DFT results

Calculations on the (110) surface of Cu2HgZn (Pmmm) (8.6 Å film) with DFT-PBE (remark: doubtful: it includes the strain energy of another functional's geometry) yield a surface energy γ of 0.65 J m⁻². Calculations on the (11-20) face of Co2AsI (P-6m2, no. 187) (thickness t = 9.0 Å) with DFT-PBE (remark: doubtful: it includes the strain energy of another functional's geometry) yield a surface energy γ of 0.36 J m⁻². With PET-OMAD-S (machine-learned potential), we obtain for the (010) face of MgZnO2 (C2/m, no. 12) (thickness t = 6.0 Å) a surface energy γ of 1.83 J m⁻². Calculations on the (010) face of Zn3STe2 (Cm, no. 8) (thickness t = 12.6 Å) with DFT-PBE yield a surface energy γ of 0.23 J m⁻². With DFT-PBE, we obtain for the (110) surface of B2 RuTi (Pm-3m) (10.9 Å film) a surface energy γ of 2.55 J m⁻². Calculations on the (11-20) surface of NiZnInBi (P3m1) (4.3 Å film) with MACE-MPA-0 (machine-learned potential) yield a surface energy γ of 0.56 J m⁻². Calculations on the (100) face of CaMnSi (P4/nmm, no. 129) (thickness t = 3.9 Å) with RPBE (remark: doubtful: it includes the strain energy of another functional's geometry) yield a surface energy γ of 1.13 J m⁻². Calculations on the (001) face of MnP-type PdGe (Pnma, no. 62) (thickness t = 9.5 Å) with PET-OMat-S (machine-learned potential) yield a surface energy γ of 0.99 J m⁻². With PW91, we obtain for the (110) surface of Ga2Cu (Fm-3m) (10.2 Å film) (remark: doubtful: it includes the strain energy of another functional's geometry) a surface energy γ of 0.81 J m⁻². With PBE+D3(BJ), we obtain for the (110) face of InN (F-43m, no. 216) (thickness t = 8.8 Å) (remark: doubtful: it includes the strain energy of another functional's geometry) a surface energy γ of 1.62 J m⁻². With DFT-PBE, we obtain for the (11-20) surface of Al2GaNP2 (P3m1) (5.5 Å film) (remark: doubtful: it includes the strain energy of another functional's geometry) a surface energy γ of 0.76 J m⁻². With PET-OMAD-S (machine-learned potential), we obtain for the (110) face of MgHgS2 (P4/mmm, no. 123) (thickness t = 16.3 Å) a surface energy γ of 0.29 J m⁻². With EAM (force field), we obtain for the (010) face of Fe3Co (Immm, no. 71) (thickness t = 4.0 Å) a surface energy γ of 1.61 J m⁻². Calculations on the (100) face of Pd2SnGe (Pmn2_1, no. 31) (thickness t = 5.4 Å) with DFT (LDA) yield a surface energy γ of 1.33 J m⁻². With DFT-PBEsol, we obtain for the (010) face of TiGeO4 (Cmmm, no. 65) (thickness t = 12.9 Å) a surface energy γ of 0.92 J m⁻². With MACE-MPA-0 (machine-learned potential), we obtain for the (010) face of SnGeN2 (Ima2, no. 46) (thickness t = 7.8 Å) a surface energy γ of 0.72 J m⁻².